First-principles data

At the DFT-PBEsol level, ordered HgIn₀.₅Al₀.₅Cl₂ (space group Cm) shows a transverse elastic wave velocity in the polycrystal of 0.879 km s⁻¹ and a Debye temperature derived from elastic moduli of 94.57 K.
At the r²SCAN+rVV10 level, ordered MgS₀.₂₅Se₀.₅Te₀.₂₅ (space group P-4m2) (-1.6% uniaxial strain along [110]) shows a calculated electronic band gap of 2.45 eV.